Computed values

AgCrTiS4 (space group I212121) / mBEEF / largest single-site spin moment (m_max): 2.998 μ_B
Mn2B(101) surface (space group No. 140), 7.9 Å film / PBEsol (remark: doubtful) / surface formation energy: 3.55 J m-2
FePd4Ni7 (space group No. 10) / PET-OMat-S (machine-learned potential) / bulk elastic modulus: 151 GPa
Ga2S2Te (space group No. 109), substitutional Ag impurity at the Ga site, 1 in 12 / PBEsol / substitution energy: 2.44 eV
GaAlGe, (110) film, about 11 Å thick (on the ordered crystal's own axes) / HSE06 / computed bandgap energy: 0.00 eV
NiPtSi2 (space group No. 31) / HSE06 / density of electronic states g(E) within roughly 0.4 eV on either side of the Fermi level: 0.223 states/eV per atom / Voigt–Reuss–Hill shear modulus: 81.72 GPa / Young's modulus (Voigt–Reuss–Hill average): 214.1 GPa / Voigt-Reuss-Hill Poisson ratio ν_VRH: 0.310 / longitudinal wave speed c_L in a polycrystal: 5.572 km/s / polycrystalline transverse sound velocity: 2.924 km/s
BaYMn4P4 (space group P4/mmm), Sb substituting for P (4-fold site), 1 in 16 / PBEsol / density of electronic states g(E) within roughly 0.4 eV on either side of the Fermi level: 0.692 states/eV per atom / near-E_F spin polarization: -25.31 % / total magnetic moment per cell: 23.33 μ_B / largest single-site spin moment (m_max): 1.548 μ_B
MoSi3C4 (space group No. 8) / PBEsol / formation energy from the elements: 0.14 eV per atom
TaNb3V2C3 (space group P3m1), neutral C vacancy (next to 3 Ta and 3 V), 36-atom cell / r2SCAN / average outward relaxation of the first-neighbor shell around the defect: 0.041 Å / largest displacement magnitude among host-lattice atoms: 0.085 Å
MgSc2Ru4Al (space group No. 123), neutral Sc antisite on the Mg site, 32-atom cell, from the pure elements / r²SCAN+D3(BJ)-ATM / E_f: -1.68 eV
TaW3(100) surface (space group No. 71), 9.5 Å film / HSE06 / computed bandgap energy: 0.00 eV
AgCu3(11-20) surface (space group No. 166), 6.6 Å film / r²SCAN+D3(BJ)-ATM (remark: doubtful: it includes the strain energy of another functional's geometry) / surface formation energy: 1.55 J m-2